Relaxed structures from a DFT study of the etch step (*N)3Si(NH2) + HCl(g) → (*N)2SiCl(NH2) + *NH (HCl breaking the Si-N back bond) on amorphous Si3N4 with 4.3 NH2 and 4.3 NH per nm²

They can include metastable forms and reference structures, such as a clean host or a free molecule. Learned potentials proposed many of the starting structures, and made any amorphous part.

A slab (ClH29N46Si31), relaxed in r2SCAN+rVV10 with the first 39 atoms held:
107
Lattice="10.7284 0 0 0.5929 10.8538 0 0 0 25" pbc="T T F"
H 2.188 4.547 6
H 5.754 2.33 6.18
H 10.494 4.261 6.169
H 3.997 7.335 6.398
H 6.981 8.052 6.418
H 3.483 2.948 6.589
H 6.258 10.457 6.727
H 5.228 4.859 6.786
Si 1.007 4.577 6.898
H 1.956 8.568 7.009
H 10.335 1.802 7.179
N 3.734 6.919 7.282
Si 5.192 1.868 7.478
N 3.711 2.662 7.536
N 8.811 6.255 7.483
H 2.967 10.382 7.474
N 5.474 0.144 7.553
H 8.732 0.884 7.606
H 11.187 8.916 7.608
N 0.959 6.191 7.706
Si 7.428 7.49 7.714
N 8.138 0.096 7.828
Si 4.791 5.75 7.882
Si 2.231 7.385 7.867
N 10.335 8.554 8.019
N 1.193 3.546 8.275
Si 10.277 6.88 8.401
N 3.258 10.443 8.433
Si 10.619 2.415 8.501
N 6.178 6.616 8.522
Si 6.697 0.455 8.707
N 6.376 2.136 8.839
Si 2.889 3.427 8.774
Si 9.291 9.658 8.783
Si 8.696 4.95 8.914
N 7.897 8.588 8.904
N 9.094 3.269 8.985
N 3.942 4.813 9.137
N 2.371 7.853 9.543
Si 2.261 0.79 9.622
N 0.542 1.139 9.554
Si 3.493 9.254 9.622
Si 7.495 3.032 9.846
N 9.795 5.974 9.789
N 7.276 4.746 9.889
N 3.075 2.256 10
N 4.983 8.622 9.992
Si 6.638 8.921 10.038
Si 6.423 6.201 10.221
N 7.096 10.535 10.337
N 9.641 10.536 10.303
Si 3.929 5.076 10.827
N 3.413 10.538 10.82
Si 10.508 0.302 10.886
Si 1.993 7.032 11.087
N 6.998 7.607 11.134
N 5.007 6.274 11.24
N 2.301 5.32 11.271
Si 10.025 5.733 11.445
N 7.789 2.482 11.466
Si 8.414 10.341 11.502
Si 3.655 2.449 11.628
N 4.649 3.78 11.6
Si 4.742 7.936 11.619
N 0.954 9.702 11.599
N 10.518 4.115 11.816
N 0.41 7.03 11.757
N 3.041 7.982 12.121
N 4.745 1.268 12.231
N 10.482 1.365 12.263
Si 9.427 2.779 12.288
Si 10.634 8.555 12.301
N 8.992 8.849 12.288
Si 4.396 10.711 12.272
Si 1.448 4.255 12.407
H 5.1 3.989 12.49
N 8.715 6.027 12.508
Si 6.459 1.757 12.552
N 2.229 2.706 12.595
Si 7.933 7.53 12.567
N 5.229 9.269 12.615
Si 2.21 9.396 12.721
N 7.303 0.314 12.878
Si 1.261 1.415 13.253
H 8.594 5.346 13.251
N 2.933 10.836 13.308
H 5.883 9.169 13.385
H 7.737 0.08 13.78
N 6.217 2.871 13.826
N 9.036 3.171 13.933
N 0.904 8.72 13.857
N 1.469 4.958 13.985
N 7.182 7.786 14.083
H 7.019 3.375 14.183
H 0.748 5.632 14.197
H 9.888 3.458 14.408
H 1.129 7.88 14.383
H 8.705 2.368 14.468
H 11.159 9.408 14.5
H 5.568 2.608 14.552
H 6.679 7.062 14.571
H 1.511 4.277 14.733
H 7.695 8.381 14.727
N 0.781 1.803 14.849
H 10.704 1.267 15.184
H 1.527 1.693 15.527
Cl 9.64 10.48 15.464

A slab (H28N46Si31), relaxed in r2SCAN+rVV10 with the first 39 atoms held:
105
Lattice="10.7284 0 0 0.5929 10.8538 0 0 0 25" pbc="T T F"
H 2.188 4.547 6
H 5.754 2.33 6.18
H 10.494 4.261 6.169
H 3.997 7.335 6.398
H 6.981 8.052 6.418
H 3.483 2.948 6.589
H 6.258 10.457 6.727
H 5.228 4.859 6.786
Si 1.007 4.577 6.898
H 1.956 8.568 7.009
H 10.335 1.802 7.179
N 3.734 6.919 7.282
Si 5.192 1.868 7.478
N 3.711 2.662 7.536
N 8.811 6.255 7.483
H 2.967 10.382 7.474
N 5.474 0.144 7.553
H 8.732 0.884 7.606
H 11.187 8.916 7.608
N 0.959 6.191 7.706
Si 7.428 7.49 7.714
N 8.138 0.096 7.828
Si 4.791 5.75 7.882
Si 2.231 7.385 7.867
N 10.335 8.554 8.019
N 1.193 3.546 8.275
Si 10.277 6.88 8.401
N 3.258 10.443 8.433
Si 10.619 2.415 8.501
N 6.178 6.616 8.522
Si 6.697 0.455 8.707
N 6.376 2.136 8.839
Si 2.889 3.427 8.774
Si 9.291 9.658 8.783
Si 8.696 4.95 8.914
N 7.897 8.588 8.904
N 9.094 3.269 8.985
N 3.942 4.813 9.137
N 2.371 7.853 9.543
Si 2.26 0.794 9.616
N 0.538 1.137 9.561
Si 3.485 9.261 9.629
Si 7.496 3.029 9.838
N 9.803 5.959 9.787
N 7.274 4.741 9.892
N 3.077 2.26 9.996
N 4.979 8.625 9.999
Si 6.638 8.917 10.039
Si 6.423 6.199 10.216
N 7.101 10.53 10.344
N 9.643 10.52 10.316
Si 3.916 5.099 10.822
N 3.425 10.559 10.807
Si 10.523 0.268 10.898
Si 1.962 7.07 11.101
N 7.037 7.589 11.097
N 5.012 6.284 11.249
N 2.29 5.347 11.266
N 7.787 2.46 11.458
Si 10.041 5.742 11.451
Si 8.422 10.338 11.51
Si 3.652 2.447 11.62
N 4.63 3.793 11.596
Si 4.698 7.945 11.614
N 0.963 9.683 11.612
N 10.531 4.113 11.833
N 11.108 7.057 11.759
N 3.032 7.995 12.141
N 4.74 1.269 12.238
N 10.478 1.355 12.27
Si 9.434 2.775 12.275
Si 4.377 10.706 12.262
Si 1.47 4.262 12.397
Si 10.635 8.577 12.423
N 8.957 8.863 12.376
Si 6.447 1.775 12.541
H 5.078 4.028 12.474
N 8.73 6.024 12.514
Si 7.918 7.507 12.541
N 2.223 2.693 12.58
N 5.262 9.277 12.586
Si 2.144 9.367 12.839
N 7.383 0.39 12.898
Si 1.268 1.397 13.224
H 8.577 5.317 13.225
N 2.944 10.831 13.316
H 5.768 9.122 13.45
H 7.843 10.671 13.719
N 6.19 2.85 13.845
N 9 3.204 13.906
N 0.859 8.813 13.877
N 1.623 4.977 13.956
N 7.027 7.632 14.031
H 1.305 5.928 14.069
H 6.893 3.484 14.19
H 6.36 6.894 14.224
H 8.55 2.451 14.415
H 5.342 2.81 14.385
H 9.845 3.434 14.422
H 0.965 8.144 14.625
H 1.369 4.404 14.749
N 0.781 1.825 14.832
H 7.615 7.748 14.846
H 10.726 1.276 15.166
H 1.535 1.714 15.5

A slab (ClH29N46Si31), relaxed in r2SCAN+rVV10 with the first 39 atoms held:
107
Lattice="10.7284 0 0 0.5929 10.8538 0 0 0 25" pbc="T T F"
H 2.188 4.547 6
H 5.754 2.33 6.18
H 10.494 4.261 6.169
H 3.997 7.335 6.398
H 6.981 8.052 6.418
H 3.483 2.948 6.589
H 6.258 10.457 6.727
H 5.228 4.859 6.786
Si 1.007 4.577 6.898
H 1.956 8.568 7.009
H 10.335 1.802 7.179
N 3.734 6.919 7.282
Si 5.192 1.868 7.478
N 3.711 2.662 7.536
N 8.811 6.255 7.483
H 2.967 10.382 7.474
N 5.474 0.144 7.553
H 8.732 0.884 7.606
H 11.187 8.916 7.608
N 0.959 6.191 7.706
Si 7.428 7.49 7.714
N 8.138 0.096 7.828
Si 4.791 5.75 7.882
Si 2.231 7.385 7.867
N 10.335 8.554 8.019
N 1.193 3.546 8.275
Si 10.277 6.88 8.401
N 3.258 10.443 8.433
Si 10.619 2.415 8.501
N 6.178 6.616 8.522
Si 6.697 0.455 8.707
N 6.376 2.136 8.839
Si 2.889 3.427 8.774
Si 9.291 9.658 8.783
Si 8.696 4.95 8.914
N 7.897 8.588 8.904
N 9.094 3.269 8.985
N 3.942 4.813 9.137
N 2.371 7.853 9.543
Si 2.253 0.793 9.616
N 0.534 1.138 9.555
Si 3.48 9.258 9.632
N 9.792 5.979 9.791
Si 7.494 3.029 9.853
N 7.28 4.751 9.904
N 3.072 2.256 9.996
N 4.978 8.641 9.984
Si 6.625 8.934 10.008
Si 6.402 6.2 10.218
N 7.098 10.535 10.333
N 9.646 10.527 10.304
Si 3.925 5.068 10.826
N 3.382 10.547 10.821
Si 10.511 0.295 10.895
Si 2.024 7.044 11.101
N 4.989 6.273 11.219
N 6.915 7.645 11.161
N 2.306 5.324 11.28
Si 10.046 5.74 11.447
N 7.786 2.459 11.469
Si 8.419 10.316 11.492
Si 3.653 2.444 11.622
N 4.655 3.771 11.592
Si 4.813 7.945 11.629
N 0.938 9.695 11.624
N 10.519 4.111 11.804
N 0.433 7.03 11.756
N 3.082 8.011 12.126
N 4.728 1.249 12.223
N 10.479 1.364 12.267
Si 9.428 2.777 12.287
Si 10.62 8.538 12.312
N 8.97 8.809 12.268
Si 4.346 10.711 12.281
Si 1.447 4.254 12.406
H 5.103 3.993 12.479
N 8.766 6.053 12.537
Si 6.443 1.732 12.55
N 2.23 2.704 12.587
Si 7.888 7.498 12.577
N 5.225 9.29 12.686
Si 2.19 9.379 12.749
N 7.253 0.256 12.873
H 6.181 9.579 12.885
H 8.465 5.278 13.122
Si 1.254 1.423 13.26
N 2.905 10.83 13.321
H 7.737 0.07 13.765
N 6.206 2.832 13.826
N 9.018 3.179 13.922
N 0.889 8.693 13.871
N 1.453 4.958 13.983
N 6.984 7.429 14.014
H 6.981 3.366 14.195
H 0.718 5.624 14.181
H 6.274 8.099 14.264
H 9.856 3.502 14.399
H 1.113 7.852 14.396
H 8.707 2.374 14.466
H 5.481 2.649 14.502
H 11.153 9.396 14.513
H 1.478 4.272 14.728
N 0.801 1.86 14.849
H 7.473 7.109 14.838
H 10.743 1.311 15.213
Cl 9.746 10.583 15.411
H 1.565 1.782 15.511

A slab (H28N46Si31), relaxed in r2SCAN+rVV10 with the first 39 atoms held:
105
Lattice="10.7284 0 0 0.5929 10.8538 0 0 0 25" pbc="T T F"
H 2.188 4.547 6
H 5.754 2.33 6.18
H 10.494 4.261 6.169
H 3.997 7.335 6.398
H 6.981 8.052 6.418
H 3.483 2.948 6.589
H 6.258 10.457 6.727
H 5.228 4.859 6.786
Si 1.007 4.577 6.898
H 1.956 8.568 7.009
H 10.335 1.802 7.179
N 3.734 6.919 7.282
Si 5.192 1.868 7.478
N 3.711 2.662 7.536
N 8.811 6.255 7.483
H 2.967 10.382 7.474
N 5.474 0.144 7.553
H 8.732 0.884 7.606
H 11.187 8.916 7.608
N 0.959 6.191 7.706
Si 7.428 7.49 7.714
N 8.138 0.096 7.828
Si 4.791 5.75 7.882
Si 2.231 7.385 7.867
N 10.335 8.554 8.019
N 1.193 3.546 8.275
Si 10.277 6.88 8.401
N 3.258 10.443 8.433
Si 10.619 2.415 8.501
N 6.178 6.616 8.522
Si 6.697 0.455 8.707
N 6.376 2.136 8.839
Si 2.889 3.427 8.774
Si 9.291 9.658 8.783
Si 8.696 4.95 8.914
N 7.897 8.588 8.904
N 9.094 3.269 8.985
N 3.942 4.813 9.137
N 2.371 7.853 9.543
Si 2.255 0.796 9.612
N 0.534 1.143 9.567
Si 3.473 9.262 9.639
Si 7.492 3.033 9.843
N 9.796 5.969 9.789
N 7.276 4.75 9.9
N 3.076 2.261 9.994
N 4.974 8.641 9.991
Si 6.623 8.93 10.009
Si 6.405 6.203 10.218
N 7.102 10.532 10.34
N 9.648 10.519 10.304
Si 3.915 5.084 10.822
N 3.396 10.565 10.811
Si 10.522 0.264 10.9
Si 1.999 7.075 11.112
N 6.942 7.638 11.145
N 4.995 6.275 11.228
N 2.299 5.343 11.276
Si 10.055 5.75 11.45
N 7.771 2.461 11.465
Si 8.432 10.297 11.488
Si 3.641 2.437 11.621
N 4.633 3.779 11.61
Si 4.778 7.948 11.632
N 0.957 9.678 11.618
N 10.529 4.11 11.813
N 0.412 7.046 11.759
N 3.075 8.022 12.14
N 4.719 1.245 12.226
N 10.45 1.352 12.276
Si 9.423 2.785 12.269
N 8.963 8.821 12.317
Si 4.326 10.7 12.278
Si 1.463 4.258 12.395
Si 10.638 8.556 12.414
Si 6.426 1.742 12.528
H 5.027 4.054 12.501
N 8.758 6.041 12.527
N 2.209 2.684 12.575
Si 7.895 7.488 12.564
N 5.222 9.285 12.694
H 6.186 9.574 12.833
N 7.273 0.285 12.858
Si 2.133 9.356 12.851
H 8.509 5.269 13.138
Si 1.244 1.398 13.23
N 2.908 10.833 13.328
H 8.154 10.836 13.775
N 6.221 2.741 13.901
N 8.987 3.259 13.881
N 0.845 8.795 13.877
N 1.595 4.962 13.957
N 6.973 7.411 14
H 6.792 3.549 14.09
H 1.277 5.912 14.079
H 6.216 8.034 14.233
H 8.456 2.592 14.427
H 5.324 2.762 14.358
H 9.823 3.492 14.408
H 0.944 8.129 14.629
H 1.352 4.381 14.747
N 0.757 1.84 14.832
H 7.399 7.002 14.816
H 10.677 1.328 15.163
H 1.499 1.711 15.509

A slab (ClH29N46Si31), relaxed in r2SCAN+rVV10 with the first 39 atoms held:
107
Lattice="10.7284 0 0 0.5929 10.8538 0 0 0 25" pbc="T T F"
H 2.188 4.547 6
H 5.754 2.33 6.18
H 10.494 4.261 6.169
H 3.997 7.335 6.398
H 6.981 8.052 6.418
H 3.483 2.948 6.589
H 6.258 10.457 6.727
H 5.228 4.859 6.786
Si 1.007 4.577 6.898
H 1.956 8.568 7.009
H 10.335 1.802 7.179
N 3.734 6.919 7.282
Si 5.192 1.868 7.478
N 3.711 2.662 7.536
N 8.811 6.255 7.483
H 2.967 10.382 7.474
N 5.474 0.144 7.553
H 8.732 0.884 7.606
H 11.187 8.916 7.608
N 0.959 6.191 7.706
Si 7.428 7.49 7.714
N 8.138 0.096 7.828
Si 4.791 5.75 7.882
Si 2.231 7.385 7.867
N 10.335 8.554 8.019
N 1.193 3.546 8.275
Si 10.277 6.88 8.401
N 3.258 10.443 8.433
Si 10.619 2.415 8.501
N 6.178 6.616 8.522
Si 6.697 0.455 8.707
N 6.376 2.136 8.839
Si 2.889 3.427 8.774
Si 9.291 9.658 8.783
Si 8.696 4.95 8.914
N 7.897 8.588 8.904
N 9.094 3.269 8.985
N 3.942 4.813 9.137
N 2.371 7.853 9.543
Si 2.254 0.793 9.616
N 0.537 1.14 9.551
Si 3.48 9.26 9.631
N 9.793 5.977 9.79
Si 7.496 3.028 9.857
N 7.281 4.752 9.907
N 3.076 2.255 9.994
N 4.976 8.638 9.983
Si 6.623 8.935 10.007
Si 6.402 6.2 10.219
N 7.094 10.536 10.331
N 9.644 10.536 10.301
Si 3.931 5.064 10.827
N 3.384 10.547 10.82
Si 10.514 0.3 10.893
Si 2.022 7.043 11.099
N 4.989 6.273 11.223
N 6.911 7.647 11.162
N 2.314 5.322 11.293
Si 10.039 5.744 11.448
N 7.788 2.457 11.474
Si 8.417 10.322 11.486
Si 3.656 2.443 11.62
N 4.665 3.767 11.59
Si 4.81 7.947 11.629
N 0.939 9.687 11.597
N 0.428 7.033 11.748
N 10.507 4.118 11.819
N 3.076 8.005 12.134
N 4.723 1.246 12.227
N 10.494 1.359 12.268
Si 9.435 2.76 12.302
Si 10.615 8.543 12.292
N 8.967 8.813 12.255
Si 4.335 10.712 12.29
Si 1.431 4.242 12.391
H 5.118 3.98 12.479
N 8.764 6.063 12.544
Si 6.442 1.727 12.554
N 2.232 2.714 12.577
Si 7.885 7.509 12.576
N 5.219 9.29 12.688
Si 2.179 9.381 12.738
N 7.248 0.25 12.872
H 6.175 9.583 12.878
H 8.425 5.282 13.096
Si 1.279 1.436 13.298
N 2.889 10.821 13.318
H 7.744 0.074 13.76
N 6.212 2.825 13.836
N 9.032 3.158 13.938
N 0.862 8.719 13.857
N 1.301 4.863 14.005
N 6.988 7.451 14.019
H 0.689 5.655 14.141
H 7.027 3.296 14.209
H 6.277 8.124 14.26
H 9.815 3.638 14.37
H 1.061 7.897 14.416
H 8.854 2.333 14.515
H 5.54 2.573 14.547
H 2.157 4.995 14.528
H 11.121 9.447 14.479
H 7.491 7.162 14.846
N 0.972 1.855 14.902
H 1.002 2.834 15.144
H 0.274 1.332 15.421
Cl 9.781 10.639 15.391

A slab (H28N46Si31), relaxed in r2SCAN+rVV10 with the first 39 atoms held:
105
Lattice="10.7284 0 0 0.5929 10.8538 0 0 0 25" pbc="T T F"
H 2.188 4.547 6
H 5.754 2.33 6.18
H 10.494 4.261 6.169
H 3.997 7.335 6.398
H 6.981 8.052 6.418
H 3.483 2.948 6.589
H 6.258 10.457 6.727
H 5.228 4.859 6.786
Si 1.007 4.577 6.898
H 1.956 8.568 7.009
H 10.335 1.802 7.179
N 3.734 6.919 7.282
Si 5.192 1.868 7.478
N 3.711 2.662 7.536
N 8.811 6.255 7.483
H 2.967 10.382 7.474
N 5.474 0.144 7.553
H 8.732 0.884 7.606
H 11.187 8.916 7.608
N 0.959 6.191 7.706
Si 7.428 7.49 7.714
N 8.138 0.096 7.828
Si 4.791 5.75 7.882
Si 2.231 7.385 7.867
N 10.335 8.554 8.019
N 1.193 3.546 8.275
Si 10.277 6.88 8.401
N 3.258 10.443 8.433
Si 10.619 2.415 8.501
N 6.178 6.616 8.522
Si 6.697 0.455 8.707
N 6.376 2.136 8.839
Si 2.889 3.427 8.774
Si 9.291 9.658 8.783
Si 8.696 4.95 8.914
N 7.897 8.588 8.904
N 9.094 3.269 8.985
N 3.942 4.813 9.137
N 2.371 7.853 9.543
Si 2.256 0.797 9.613
N 0.537 1.143 9.566
Si 3.473 9.263 9.64
Si 7.495 3.03 9.847
N 9.79 5.978 9.785
N 7.28 4.75 9.907
N 3.077 2.261 9.994
N 4.974 8.64 9.989
Si 6.622 8.931 10.008
Si 6.404 6.203 10.218
N 7.104 10.533 10.34
N 9.654 10.523 10.304
Si 3.922 5.075 10.826
N 3.399 10.565 10.812
Si 10.532 0.265 10.906
Si 2.001 7.067 11.114
N 6.937 7.64 11.146
N 4.995 6.274 11.227
N 2.307 5.333 11.294
Si 10.041 5.753 11.44
N 7.783 2.451 11.466
Si 8.437 10.296 11.484
Si 3.648 2.439 11.621
N 4.646 3.772 11.601
Si 4.782 7.947 11.629
N 0.958 9.667 11.61
N 10.507 4.111 11.775
N 0.411 7.034 11.761
N 3.078 8.013 12.141
N 4.72 1.245 12.237
N 10.479 1.349 12.284
Si 9.44 2.764 12.268
N 8.968 8.816 12.308
Si 4.325 10.7 12.285
Si 1.424 4.236 12.367
Si 10.64 8.55 12.409
Si 6.434 1.735 12.534
H 5.095 4.007 12.481
N 8.759 6.047 12.537
N 2.211 2.7 12.57
Si 7.891 7.497 12.563
N 5.224 9.284 12.692
Si 2.133 9.347 12.844
H 6.187 9.575 12.831
N 7.273 0.271 12.861
H 8.407 5.256 13.063
Si 1.284 1.401 13.281
N 2.905 10.813 13.329
N 6.232 2.798 13.849
H 8.187 10.839 13.772
N 9.054 3.248 13.897
N 0.846 8.784 13.872
N 1.282 4.828 13.999
N 6.972 7.421 14
H 0.954 5.783 14.073
H 6.999 3.36 14.19
H 6.221 8.049 14.236
H 9.825 3.791 14.279
H 8.849 2.494 14.541
H 5.478 2.657 14.502
H 2.124 4.729 14.554
H 0.952 8.104 14.611
H 7.395 7.003 14.812
N 1.002 1.753 14.925
H 0.654 2.652 15.215
H 0.734 1.006 15.546

A slab (ClH29N46Si31), relaxed in r2SCAN+rVV10 with the first 39 atoms held:
107
Lattice="10.7284 0 0 0.5929 10.8538 0 0 0 25" pbc="T T F"
H 2.188 4.547 6
H 5.754 2.33 6.18
H 10.494 4.261 6.169
H 3.997 7.335 6.398
H 6.981 8.052 6.418
H 3.483 2.948 6.589
H 6.258 10.457 6.727
H 5.228 4.859 6.786
Si 1.007 4.577 6.898
H 1.956 8.568 7.009
H 10.335 1.802 7.179
N 3.734 6.919 7.282
Si 5.192 1.868 7.478
N 3.711 2.662 7.536
N 8.811 6.255 7.483
H 2.967 10.382 7.474
N 5.474 0.144 7.553
H 8.732 0.884 7.606
H 11.187 8.916 7.608
N 0.959 6.191 7.706
Si 7.428 7.49 7.714
N 8.138 0.096 7.828
Si 4.791 5.75 7.882
Si 2.231 7.385 7.867
N 10.335 8.554 8.019
N 1.193 3.546 8.275
Si 10.277 6.88 8.401
N 3.258 10.443 8.433
Si 10.619 2.415 8.501
N 6.178 6.616 8.522
Si 6.697 0.455 8.707
N 6.376 2.136 8.839
Si 2.889 3.427 8.774
Si 9.291 9.658 8.783
Si 8.696 4.95 8.914
N 7.897 8.588 8.904
N 9.094 3.269 8.985
N 3.942 4.813 9.137
N 2.371 7.853 9.543
N 0.548 1.139 9.549
Si 2.267 0.8 9.608
Si 3.479 9.262 9.638
Si 7.495 3.038 9.829
N 9.801 5.951 9.79
N 7.268 4.742 9.88
N 3.087 2.262 9.992
N 4.979 8.651 10.033
Si 6.642 8.916 10.038
Si 6.42 6.203 10.219
N 7.101 10.534 10.341
N 9.646 10.548 10.304
Si 3.912 5.096 10.822
N 3.418 10.571 10.807
Si 10.541 0.257 10.881
Si 1.957 7.067 11.119
N 7.025 7.593 11.092
N 5.001 6.283 11.233
N 2.296 5.338 11.311
N 7.797 2.49 11.466
Si 9.996 5.766 11.464
Si 8.427 10.349 11.5
Si 3.655 2.454 11.615
N 4.652 3.79 11.589
Si 4.715 7.937 11.636
N 0.965 9.672 11.595
N 11.091 7.062 11.745
N 10.483 4.128 11.896
N 4.737 1.269 12.241
N 10.517 1.354 12.245
Si 9.449 2.736 12.231
N 3.037 7.99 12.154
N 8.94 8.883 12.337
Si 4.371 10.702 12.256
Si 1.428 4.273 12.436
Si 10.615 8.582 12.414
Si 6.441 1.788 12.531
H 5.061 4.056 12.476
N 8.663 6.022 12.503
N 2.232 2.717 12.571
Si 7.882 7.53 12.56
N 5.274 9.276 12.63
Si 2.125 9.352 12.842
N 7.395 0.418 12.885
Si 1.313 1.4 13.227
N 2.941 10.815 13.318
H 8.862 5.675 13.452
H 5.312 9.066 13.621
H 7.857 10.692 13.702
N 6.255 2.855 13.863
N 0.833 8.818 13.866
N 9.11 2.843 14.016
H 6.756 3.719 14.007
N 1.344 4.884 14.031
N 7.021 7.527 14.049
H 8.304 2.291 14.309
H 5.416 2.812 14.419
H 0.487 5.258 14.43
H 9.97 2.422 14.481
H 9.016 3.795 14.464
H 2.156 5.301 14.461
H 0.898 8.131 14.604
H 7.013 8.395 14.566
H 7.383 6.813 14.684
N 0.811 1.82 14.832
H 1.259 2.648 15.21
H 0.814 1.067 15.506
Cl 9.07 5.427 15.597

A slab (H28N46Si31), relaxed in r2SCAN+rVV10 with the first 39 atoms held:
105
Lattice="10.7284 0 0 0.5929 10.8538 0 0 0 25" pbc="T T F"
H 2.188 4.547 6
H 5.754 2.33 6.18
H 10.494 4.261 6.169
H 3.997 7.335 6.398
H 6.981 8.052 6.418
H 3.483 2.948 6.589
H 6.258 10.457 6.727
H 5.228 4.859 6.786
Si 1.007 4.577 6.898
H 1.956 8.568 7.009
H 10.335 1.802 7.179
N 3.734 6.919 7.282
Si 5.192 1.868 7.478
N 3.711 2.662 7.536
N 8.811 6.255 7.483
H 2.967 10.382 7.474
N 5.474 0.144 7.553
H 8.732 0.884 7.606
H 11.187 8.916 7.608
N 0.959 6.191 7.706
Si 7.428 7.49 7.714
N 8.138 0.096 7.828
Si 4.791 5.75 7.882
Si 2.231 7.385 7.867
N 10.335 8.554 8.019
N 1.193 3.546 8.275
Si 10.277 6.88 8.401
N 3.258 10.443 8.433
Si 10.619 2.415 8.501
N 6.178 6.616 8.522
Si 6.697 0.455 8.707
N 6.376 2.136 8.839
Si 2.889 3.427 8.774
Si 9.291 9.658 8.783
Si 8.696 4.95 8.914
N 7.897 8.588 8.904
N 9.094 3.269 8.985
N 3.942 4.813 9.137
N 2.371 7.853 9.543
Si 2.26 0.795 9.617
N 0.538 1.134 9.558
Si 3.486 9.26 9.628
Si 7.498 3.029 9.837
N 9.798 5.967 9.785
N 7.274 4.739 9.891
N 3.067 2.266 10.007
N 4.98 8.624 9.999
Si 6.639 8.916 10.04
Si 6.424 6.198 10.215
N 7.101 10.53 10.345
N 9.645 10.517 10.317
Si 3.917 5.095 10.824
N 3.43 10.558 10.806
Si 10.525 0.267 10.897
Si 1.963 7.065 11.101
N 7.04 7.586 11.095
N 5.013 6.282 11.247
N 2.291 5.342 11.27
Si 10.036 5.743 11.443
N 7.791 2.458 11.457
Si 8.424 10.338 11.511
Si 3.645 2.451 11.634
N 4.626 3.793 11.604
Si 4.701 7.942 11.613
N 0.966 9.681 11.612
N 10.528 4.111 11.797
N 11.11 7.052 11.762
N 3.035 7.988 12.145
N 4.742 1.272 12.245
N 10.482 1.357 12.265
Si 9.441 2.777 12.272
Si 4.383 10.704 12.259
Si 1.445 4.258 12.395
Si 10.637 8.575 12.424
N 8.957 8.862 12.377
Si 6.454 1.778 12.537
H 5.099 4.014 12.475
N 8.722 6.016 12.504
Si 7.92 7.504 12.539
N 2.221 2.701 12.613
N 5.27 9.275 12.581
Si 2.147 9.365 12.839
N 7.386 0.391 12.9
Si 1.264 1.386 13.241
H 8.604 5.33 13.241
N 2.954 10.826 13.312
H 5.751 9.11 13.459
H 7.839 10.666 13.716
N 6.212 2.893 13.816
N 9.048 3.232 13.906
N 0.861 8.812 13.876
N 1.392 4.953 13.975
H 1.408 5.962 14.031
N 7.036 7.623 14.035
H 6.987 3.431 14.176
H 6.422 6.847 14.252
H 9.888 3.582 14.363
H 8.697 2.468 14.472
H 5.466 2.735 14.473
H 0.954 8.15 14.632
H 1.995 4.543 14.672
H 7.629 7.79 14.838
N 0.754 1.723 14.853
H 10.66 1.2 15.124
H 1.475 1.54 15.539
